Calculated properties

optB88-vdW//rev-vdW-DF2 gives CH3 on Si-terminated tetragonal MoSi2(112) at an initial Si adatom coverage of 16.9 × 10¹⁴ cm⁻² (A = 1.24 nm²) (remark: the same calculation in rev-vdW-DF2 missed its lab check on clean surfaces; the surface itself rearranges; the layer rearranges into a lower form than its reference; the layer has a lower arrangement that the search missed) a chemisorption or physisorption energy (negative if bound) of -2.98 eV.
transition-state theory with Eckart tunneling on PW6B95-D3(BJ)//ωB97X-D3(BJ) gives the ligand-exchange pathway from Mo(CH2CHCH2)4 + SiH2Cl2 to Mo(CH2CHCH2)3Cl + SiH2ClCH2CHCH2 in the gas phase (remark: not checked against measurements; part of the path wasn't followed, so the barrier may be higher) a log10(k_∞/cm³ molecule⁻¹ s⁻¹) at 100 °C of -31.5, a log10(k_∞/cm³ molecule⁻¹ s⁻¹) at 200 °C of -27.9, a log10(k_∞/cm³ molecule⁻¹ s⁻¹) at 300 °C of -25.5 and a log10(k_∞/cm³ molecule⁻¹ s⁻¹) at 400 °C of -23.8.
r2SCAN gives a (10-14) slab of aluminum nitride in P6_3mc, No. 186 (wurtzite, 18.1 Å thick slab relaxed in a 1×1 surface cell, cleaved between planes 0.38 Å apart, Al-terminated on both sides, on one face, the Al atom 1.30 Å beneath the outermost atom) (remark: the clean faces are a reconstruction, which may need heat to form; may depend on the slab's thickness) an out-of-plane displacement Δz from the bulk site (positive outward) of -0.05 angstrom, a lateral atomic relaxation from the bulk-truncated position of 0.05 angstrom, a Bader effective charge Q of 2.23 e, a closest Al-N contact of 1.774 angstrom and an on-site magnetic moment m of 0.03 μ_B.
TASK on r2SCAN geometries predicts that Si-doped diamond (Fd-3m) with [Si] = 2.8×10²¹ cm⁻³ (1.56 at.% on C sites) (periodically repeated neutral dopants, lattice constants fixed at the undoped r2SCAN values, no SOC) (remark: not checked against measurements) has a zone-folding-corrected conduction-band group velocity relative to the undoped band's, at the Fermi level that one electron per dopant would give of 1.01, a spectral weight retained by the unfolded CB at the energy that one electron per dopant would fill it to of 91 %, a Si-projected weight of the conduction band at the E_F expected for one electron per dopant of 2.9 % and a CB weight on replaced host atom (undoped, at E_F for n = N_dopant) of 1.6 %.
r2SCAN+rVV10 gives bixbyite-structure Y2O3(111) slab, originally clean, partially S-exchanged (6.2 O per nm² replaced) (cell area 1.94 nm²) (remark: a rebuilt layer, which a real surface needn't reach) a number of broken back bonds per cell of 1.
ωB97X-D3(BJ) gives the TS of the protolysis Al(CH3)(NH2)2(g) + NH3(g) → Al(NH2)3(g) + CH4(g) (singlet reaction channel) a d(Al–C) of the breaking bond of 2.18 angstrom, a Mayer bond order of the breaking Al–C bond of 0.60, a d(H–N) of the breaking bond of 1.32 angstrom, a Mayer bond order of the breaking H–N bond of 0.41, a forming Al–N bond length of 1.92 angstrom and a Mayer bond order of the incipient Al···N bond of 0.70.
r2SCAN predicts that an O atom (bonded to 1 In and 2 Ga; 3.62 Å from the defect) at an O vacancy (charge +2; the missing O was bonded to 1 Ga and 3 Zn; nearest metals Zn at 2.0 Å, Zn at 2.5 Å, Zn at 2.8 Å, Zn at 2.8 Å and Ga at 3.0 Å) in a-InGaZnO (In:Ga:Zn = 1:3:6) (remark: not checked against measurements; a learned potential made the glass; includes a lasting rearrangement of the glass; without the cell's charged background, about 0.2 eV higher per unit of positive charge; with the core hole its sign may differ) has an initial-state contribution to the O 1s binding energy shift from the average over O atoms in the defect-free film of -0.06 eV and an initial-state oxygen 1s core-electron binding energy minus that of the same atom without the defect of 0.05 eV.
r2SCAN+rVV10 gives hexagonal La2O3(0001) dosed from the pristine state to 11.6 adsorbed HF per nm² (cell area 1.20 nm²) (remark: a rebuilt layer, which a real surface needn't reach) an average Bader atomic charge before the modification, for lifted surface La bonded to 4 of the added F of 2.09 e, a mean Bader charge of lifted surface La bonded to 4 F from the added atoms, after modification of 2.31 e, a mean intact La–O back-bond length prior to modification for a raised surface La atom that binds 4 added F of 2.471 angstrom and an average length of the intact La–O back bonds after surface modification (lifted surface La bonded to 4 added F) of 2.579 angstrom.
PBEsol predicts that a perovskite SrHfO3 supercell of 8 formula units with 1 Sr replaced by Bi and another 1 by Na (lowest-energy configuration found, zero stress, space group P1, pseudocubic axes a ≤ b ≤ c, single-domain response at 0 K and constant strain) (remark: the same calculation in r2SCAN+rVV10 missed its lab check; a very soft mode makes the permittivity uncertain along one axis; functionals give different space groups; the cell is polar, so this may be a frozen ferroelectric's response) has a minimum eigenvalue of the total (electronic + ionic) dielectric tensor of 36.4, a middle eigenvalue of the static dielectric tensor of 40.6 and a largest principal zero-frequency dielectric constant of 94.4.
HSE06 gives Cl on Se's site in MgZn7Se8 in F-43m (an ordered alloy, on the 16e site with 3 Zn + 1 Mg neighbours at a mean 2.47 Å, with the pure elements as reservoirs) (remark: not checked against measurements) a formation energy ΔE_f with the Fermi level at the center of the bandgap of -0.27 eV, a lowest-formation-energy charge state at midgap of 1 e and a defect formation energy ΔH_D,q (q = +1, E_F = E_V) of -1.52 eV.
HSE06 ΔSCF on r2SCAN+rVV10 geometries gives a Cl atom (bonded to Hf, and to Hf of the surface; accepting an H bond from O) of intact adsorbed HfCl4 on surface-hydroxylated m-HfO2(001) (7.6 OH_br/nm²) (areal coverage of 0.95 per square nanometer) (remark: not checked against measurements; partly dissociated, with a bond stretched by over 18%) a Cl 2p3/2 binding energy shift relative to Cl bonded to Hf in gas-phase HfCl4 of -2.23 eV.
r2SCAN+rVV10 gives the band of the C-C stretch of CH bonded to two C and Ru (mixed with the bend of CH bonded to two C and Ru; the higher in wavenumber of 2 such; 2 modes per cell) at the reacting site after the step RuCp2 → Ru(C5H5)* + C5H5* on pristine Ta(110) slab (simulation cell of 1.2 nm²) (remark: such values missed their lab check in r2SCAN+rVV10; the product may have lower forms) a harmonic vibrational frequency (intensity-weighted average) of 1364 cm⁻¹ and a vibrational wavenumber in the harmonic approximation with hydrogen exchanged for deuterium of 1330 cm⁻¹.